First-principles data

Within HSE, the (110) surface of Ba2Zr3O8 (C2/m) (11.5 Å film) is found to have an ionization energy of 6.0 eV.
The (110) surface of SrPS4 (P-1) (10.8 Å film) was studied in r²SCAN, where its ionization energy equals 6.3 eV.
trigonal F6 Ge1 Li1 Rb1(11-20) surface (P312, No. 149) (7.8 Å slab) was studied in r²SCAN+D3(BJ), where its ionization energy equals 7.2 eV.
orthorhombic Na1 P1(001) surface (P212121, No. 19) (5.0 Å slab) was studied in r²SCAN+rVV10, where its ionization energy equals 2.8 eV.
A two-dimensional (2D) nanosheet of tetragonal Co1 Mn1 Te2 (P-4m2, No. 115) (2-layer-thick film) was studied in HSE (remark: doubtful), where its ionization energy equals 5.3 eV.
The (100) surface of monoclinic Lu2O3 (C2/m) (17.9 Å film) was studied in HISS, where its ionization energy equals 6.8 eV.
triclinic ordered MgPbSe1.5Te0.5(010) surface (P1, No. 1) (10.4 Å slab) was studied in GGA-PBEsol (remark: doubtful: the cell's symmetry or starting geometry may have kept it from a lower structure), where its ionization energy equals 4.7 eV.
Experimentally, S1 Sn1 (Pnma) has an ionisation energy of 4.71 eV (single crystal, 300 K, XPS). A two-dimensional (2D) nanosheet of orthorhombic S1 Sn1 (Cmc21, No. 36) (5-layer-thick film) was studied in r²SCAN+rVV10, where its ionization energy equals 4.8 eV.